DFT-LDA run on ZrO2 (polar orthorhombic Pca2₁) doped with Al on 6.25% of the cation sublattice and charge-balanced by vacancies on 1.56% of O sites, zero stress, one Zr30Al2O63 SQS supercell, coherent switching, oxygen moving across the cation planes, Pbcm pathway (remark: the same calculation in r2SCAN+rVV10 missed its lab check; real films switch at far lower fields) finished: homogeneous-switching coercive field from the path's steepest slope, forward = 16.6 MV/cm, intrinsic E_c from the steepest slope of the path (backward) = 14.1 MV/cm
GGA-PBEsol run on polar orthorhombic (Pca21) ZrO2 with Ce on 6.25% of the cation sites, with the dopants filling adjacent cation planes in turn, normal to the polar phase's b axis, stress-free, Zr30Ce2O64 cell, uniform polarization reversal through the tetragonal structure (remark: the same calculation in r2SCAN+rVV10 missed its lab check; real films switch at far lower fields) finished: homogeneous-switching coercive field from the path's steepest slope, forward = 9.0 MV/cm, intrinsic E_c from the steepest slope of the path (backward) = 9.1 MV/cm
r2SCAN meta-GGA run on polar orthorhombic (Pca21) HfO2 with Y on 12.5% of the cation sites and Nb on 12.5% of the cation sites, stress-free, one quasi-random Hf24Y4Nb4O64 cell, uniform polarization reversal with the polar and spacer layers swapping roles (remark: the same calculation in r2SCAN+rVV10 missed its lab check; another path to the same state is lower; real films switch at far lower fields) finished: homogeneous-switching coercive field from the path's steepest slope, forward = 8.7 MV/cm, intrinsic E_c from the steepest slope of the path (backward) = 17.9 MV/cm
GGA-PBEsol run on La,Ti-codoped polar orthorhombic (Pca2_1) ZrO2 with La on 6.25% and Ti on 3.12% of the cation sites and compensating vacancies on 1.56% of the O sites, σ = 0, Zr29La2TiO63 SQS (one configuration), homogeneous P reversal through P4_2/nmc (remark: the same calculation in r2SCAN+rVV10 missed its lab check; real films switch at far lower fields) finished: homogeneous-switching coercive field from the path's steepest slope, forward = 8.8 MV/cm, intrinsic E_c from the steepest slope of the path (backward) = 7.3 MV/cm
DFT-LDA run on Ca and Si co-doped wurtzite AlN (8.33% and 8.33% of cation sites, respectively), +3% biaxially strained (0001) film, disorder represented by a single Al40Ca4Si4N48 SQS, concerted polarization flip through the flat-layered hexagonal structure (remark: the same calculation in r2SCAN+rVV10 missed its lab check; real films switch at far lower fields) finished: homogeneous-switching coercive field from the path's steepest slope, forward = 23.9 MV/cm, intrinsic E_c from the steepest slope of the path (backward) = 24.0 MV/cm
DFT-LDA run on polar Pca2₁ phase of HfO2 with 6.25 cat.% Si, Hf30Si2O64 SQS (one configuration), (111) film strained biaxially by +2%, collective polarization reversal with role reversal of polar and spacer layers (remark: the same calculation in r2SCAN+rVV10 missed its lab check; the polar phase is strongly distorted; another path to the same state is lower; real films switch at far lower fields) finished: homogeneous-switching coercive field from the path's steepest slope, forward = 11.4 MV/cm, intrinsic E_c from the steepest slope of the path (backward) = 16.3 MV/cm
r2SCAN meta-GGA run on Mg and Nb co-doped wurtzite GaN (25% and 12.5% of cation sites, respectively), stress-free, one Ga30Mg12Nb6N48 SQS, homogeneous ferroelectric reversal along the path through the layered-hexagonal nonpolar reference (remark: the same calculation in r2SCAN+rVV10 missed its lab check; real films switch at far lower fields) finished: homogeneous-switching coercive field from the path's steepest slope, forward = 23.3 MV/cm, intrinsic E_c from the steepest slope of the path (backward) = 22.6 MV/cm
r2SCAN meta-GGA run on Mg and Zr co-doped wurtzite AlN (12.5% and 12.5% of cation sites, respectively), stress-free, one Al36Mg6Zr6N48 SQS, homogeneous ferroelectric reversal along the path through the layered-hexagonal nonpolar reference (remark: the same calculation in r2SCAN+rVV10 missed its lab check; real films switch at far lower fields) finished: homogeneous-switching coercive field from the path's steepest slope, forward = 18.2 MV/cm, intrinsic E_c from the steepest slope of the path (backward) = 18.4 MV/cm
r2SCAN+rVV10 run on polar orthorhombic (Pca21) HfO2 with Al on 6.25% of the cation sites and Ta on 6.25% of the cation sites, stress-free, one quasi-random Hf28Al2Ta2O64 cell, uniform polarization reversal with oxygen crossing the cation planes, through Pbcm (remark: this method missed its lab check; real films switch at far lower fields) finished: homogeneous-switching coercive field from the path's steepest slope, forward = 16.3 MV/cm, intrinsic E_c from the steepest slope of the path (backward) = 16.6 MV/cm
GGA-PBEsol run on polar Pca2₁ phase of Hf0.5Zr0.5O2 with 6.25 cat.% Ce, Hf15Zr15Ce2O64 SQS (one configuration), (001) film strained biaxially by 0%, collective polarization reversal with role reversal of polar and spacer layers (remark: the same calculation in r2SCAN+rVV10 missed its lab check; real films switch at far lower fields) finished: homogeneous-switching coercive field from the path's steepest slope, forward = 12.0 MV/cm, intrinsic E_c from the steepest slope of the path (backward) = 11.9 MV/cm
r2SCAN+rVV10 run on Li and Zr co-doped wurtzite GaN (2.08% and 4.17% of cation sites, respectively), stress-free, one Ga45Zr2LiN48 SQS, homogeneous ferroelectric reversal along the path through the layered-hexagonal nonpolar reference (remark: this method missed its lab check; real films switch at far lower fields) finished: homogeneous-switching coercive field from the path's steepest slope, forward = 34.7 MV/cm, intrinsic E_c from the steepest slope of the path (backward) = 34.5 MV/cm
r2SCAN+rVV10 run on polar Pca2₁ phase of Hf0.5Zr0.5O2 with 6.25 cat.% Ti, Hf15Zr15Ti2O64 SQS (one configuration), (111) film strained biaxially by +1%, collective polarization reversal with role reversal of polar and spacer layers (remark: this method missed its lab check; another path to the same state is lower; real films switch at far lower fields) finished: homogeneous-switching coercive field from the path's steepest slope, forward = 11.6 MV/cm, intrinsic E_c from the steepest slope of the path (backward) = 11.8 MV/cm
r2SCAN meta-GGA run on Y:ZrO2 (polar Pca2_1, 12.5% cation substitution, adjacent cation planes ⊥ a filled in sequence, compensating vacancies on 3.12% of O sites), uniform switching with interconversion of polar and spacer layers, Zr28Y4O62 supercell, no external stress (remark: the same calculation in r2SCAN+rVV10 missed its lab check; the polar phase is strongly distorted; real films switch at far lower fields) finished: homogeneous-switching coercive field from the path's steepest slope, forward = 6.8 MV/cm, intrinsic E_c from the steepest slope of the path (backward) = 5.6 MV/cm
r2SCAN+rVV10 run on wurtzite GaN with Mg on 16.7% of the cation sites and Si on 16.7% of the cation sites, stress-free, one quasi-random Ga32Mg8Si8N48 cell, uniform polarization reversal through the layered hexagonal structure (remark: this method missed its lab check; real films switch at far lower fields) finished: homogeneous-switching coercive field from the path's steepest slope, forward = 42.4 MV/cm, intrinsic E_c from the steepest slope of the path (backward) = 43.7 MV/cm
GGA-PBEsol run on Pca2₁ ZrO2 with Lu on 3.12% and Ta on 3.12% of the cation sites, zero stress, one Zr30LuTaO64 SQS supercell, coherent switching, oxygen moving across the cation planes, Pbcm pathway (remark: the same calculation in r2SCAN+rVV10 missed its lab check; real films switch at far lower fields) finished: homogeneous-switching coercive field from the path's steepest slope, forward = 14.7 MV/cm, intrinsic E_c from the steepest slope of the path (backward) = 14.9 MV/cm
r2SCAN+rVV10 run on polar o-Hf0.5Zr0.5O2 co-doped with cation-site Ta (6.25%) and anion-site N (3.12%), zero stress, single Hf15Zr15Ta2O62N2 SQS cell, homogeneous polarization switching with polar and spacer layers interchanged (remark: this method missed its lab check; another path to the same state is lower; real films switch at far lower fields) finished: homogeneous-switching coercive field from the path's steepest slope, forward = 15.3 MV/cm, intrinsic E_c from the steepest slope of the path (backward) = 13.7 MV/cm
DFT-LDA run on Pca2₁ ZrO2 with Gd on 6.25% and Ta on 6.25% of the cation sites, zero stress, one Zr28Gd2Ta2O64 SQS supercell, coherent switching, oxygen moving across the cation planes, Pbcm pathway (remark: the same calculation in r2SCAN+rVV10 missed its lab check; real films switch at far lower fields) finished: homogeneous-switching coercive field from the path's steepest slope, forward = 14.5 MV/cm, intrinsic E_c from the steepest slope of the path (backward) = 14.8 MV/cm
GGA-PBEsol run on wurtzite AlN with Sc on 25% of the cation sites, (0001) film at +2% biaxial strain, one quasi-random Al36Sc12N48 cell, uniform polarization reversal through the layered hexagonal structure (remark: the same calculation in r2SCAN+rVV10 missed its lab check; real films switch at far lower fields) finished: homogeneous-switching coercive field from the path's steepest slope, forward = 14.4 MV/cm, intrinsic E_c from the steepest slope of the path (backward) = 14.0 MV/cm
GGA-PBEsol run on ZnO in the wurtzite structure, ε = -2% (biaxial), (0001) film, collective wurtzite-to-wurtzite inversion via the layered-hexagonal geometry (remark: the same calculation in r2SCAN+rVV10 missed its lab check; real films switch at far lower fields) finished: homogeneous-switching coercive field from the path's steepest slope, forward = 39.8 MV/cm, intrinsic E_c from the steepest slope of the path (backward) = 39.9 MV/cm
DFT-LDA run on polar Pca2₁ phase of ZrO2 with 6.25 cat.% Ti, (111) film, +2% biaxial strain, Zr30Ti2O64 SQS cell, homogeneous polarization switching via Pbcm with O crossing the cation planes (remark: the same calculation in r2SCAN+rVV10 missed its lab check; real films switch at far lower fields) finished: homogeneous-switching coercive field from the path's steepest slope, forward = 14.2 MV/cm, intrinsic E_c from the steepest slope of the path (backward) = 15.1 MV/cm
GGA-PBEsol run on polar o-HfO2 co-doped with cation-site Sc (3.12%) and anion-site F (1.56%), zero stress, single Hf31ScO63F SQS cell, homogeneous polarization switching with polar and spacer layers interchanged (remark: the same calculation in r2SCAN+rVV10 missed its lab check; another path to the same state is lower; real films switch at far lower fields) finished: homogeneous-switching coercive field from the path's steepest slope, forward = 17.2 MV/cm, intrinsic E_c from the steepest slope of the path (backward) = 15.1 MV/cm
GGA-PBEsol run on Pca2₁ ZrO2 with Y on 6.25% and Ta on 6.25% of the cation sites, zero stress, single Zr28Y2Ta2O64 SQS cell, homogeneous polarization switching with polar and spacer layers interchanged (remark: the same calculation in r2SCAN+rVV10 missed its lab check; another path to the same state is lower; real films switch at far lower fields) finished: homogeneous-switching coercive field from the path's steepest slope, forward = 13.0 MV/cm, intrinsic E_c from the steepest slope of the path (backward) = 14.6 MV/cm
GGA-PBEsol run on wurtzite GaN with Gd on 16.7% of the cation sites, (0001) film at +1% biaxial strain, one quasi-random Ga40Gd8N48 cell, uniform polarization reversal through the layered hexagonal structure (remark: the same calculation in r2SCAN+rVV10 missed its lab check; real films switch at far lower fields) finished: homogeneous-switching coercive field from the path's steepest slope, forward = 32.6 MV/cm, intrinsic E_c from the steepest slope of the path (backward) = 32.8 MV/cm
GGA-PBEsol run on polar o-Hf0.5Zr0.5O2 co-doped with cation-site Ta (3.12%) and anion-site N (1.56%), zero stress, single Zr16Hf15TaO63N SQS cell, homogeneous polarization switching with polar and spacer layers interchanged (remark: the same calculation in r2SCAN+rVV10 missed its lab check; another path to the same state is lower; real films switch at far lower fields) finished: homogeneous-switching coercive field from the path's steepest slope, forward = 15.6 MV/cm, intrinsic E_c from the steepest slope of the path (backward) = 15.0 MV/cm
GGA-PBEsol run on Pca2₁ HfO2 with La on 12.5% and W on 6.25% of the cation sites, zero stress, one Hf26La4W2O64 SQS supercell, coherent switching, oxygen moving across the cation planes, Pbcm pathway (remark: the same calculation in r2SCAN+rVV10 missed its lab check; real films switch at far lower fields) finished: homogeneous-switching coercive field from the path's steepest slope, forward = 17.9 MV/cm, intrinsic E_c from the steepest slope of the path (backward) = 21.0 MV/cm
r2SCAN+rVV10 run on Pca2₁ Hf0.5Zr0.5O2 with La on 12.5% and Ta on 12.5% of the cation sites, σ = 0, Hf12Zr12La4Ta4O64 SQS (one configuration), homogeneous P reversal through P4_2/nmc (remark: this method missed its lab check; the polar phase is strongly distorted; real films switch at far lower fields) finished: homogeneous-switching coercive field from the path's steepest slope, forward = 6.7 MV/cm, intrinsic E_c from the steepest slope of the path (backward) = 9.6 MV/cm
DFT-LDA run on Pca2₁ ZrO2 with Lu on 12.5% and Ta on 12.5% of the cation sites, zero stress, one Zr24Lu4Ta4O64 SQS supercell, coherent switching, oxygen moving across the cation planes, Pbcm pathway (remark: the same calculation in r2SCAN+rVV10 missed its lab check; real films switch at far lower fields) finished: homogeneous-switching coercive field from the path's steepest slope, forward = 15.6 MV/cm, intrinsic E_c from the steepest slope of the path (backward) = 16.7 MV/cm
r2SCAN meta-GGA run on wz-ZnO with a cation-site Mg concentration of 8.33%, stress-free, one Zn44Mg4O48 SQS, homogeneous ferroelectric reversal along the path through the layered-hexagonal nonpolar reference (remark: the same calculation in r2SCAN+rVV10 missed its lab check; real films switch at far lower fields) finished: homogeneous-switching coercive field from the path's steepest slope, forward = 17.6 MV/cm, intrinsic E_c from the steepest slope of the path (backward) = 17.5 MV/cm
DFT-LDA run on polar orthorhombic (Pca21) ZrO2 with Sc on 6.25% of the cation sites and compensating vacancies on 1.56% of the O sites, (111) film at 0% biaxial strain, one quasi-random Zr30Sc2O63 cell, uniform polarization reversal with oxygen crossing the cation planes, through Pbcm (remark: the same calculation in r2SCAN+rVV10 missed its lab check; real films switch at far lower fields) finished: homogeneous-switching coercive field from the path's steepest slope, forward = 16.1 MV/cm, intrinsic E_c from the steepest slope of the path (backward) = 15.5 MV/cm
GGA-PBEsol run on Pca2₁ ZrO2 with Al on 3.12% and Ta on 3.12% of the cation sites, zero stress, single Zr30AlTaO64 SQS cell, homogeneous polarization switching with polar and spacer layers interchanged (remark: the same calculation in r2SCAN+rVV10 missed its lab check; another path to the same state is lower; real films switch at far lower fields) finished: homogeneous-switching coercive field from the path's steepest slope, forward = 12.6 MV/cm, intrinsic E_c from the steepest slope of the path (backward) = 12.6 MV/cm
GGA-PBEsol run on Al,Ce-codoped polar orthorhombic (Pca2_1) ZrO2 with Al on 6.25% and Ce on 3.12% of the cation sites and compensating vacancies on 1.56% of the O sites, zero stress, single Zr29Al2CeO63 SQS cell, homogeneous polarization switching with polar and spacer layers interchanged (remark: the same calculation in r2SCAN+rVV10 missed its lab check; real films switch at far lower fields) finished: homogeneous-switching coercive field from the path's steepest slope, forward = 6.2 MV/cm, intrinsic E_c from the steepest slope of the path (backward) = 5.2 MV/cm
GGA-PBEsol run on polar Pca2₁ phase of Hf0.5Zr0.5O2 with 18.8 cat.% Ge, zero stress, one Hf13Zr13Ge6O64 SQS supercell, coherent switching, oxygen moving across the cation planes, Pbcm pathway (remark: the same calculation in r2SCAN+rVV10 missed its lab check; the polar phase is strongly distorted; real films switch at far lower fields) finished: homogeneous-switching coercive field from the path's steepest slope, forward = 21.9 MV/cm, intrinsic E_c from the steepest slope of the path (backward) = 18.2 MV/cm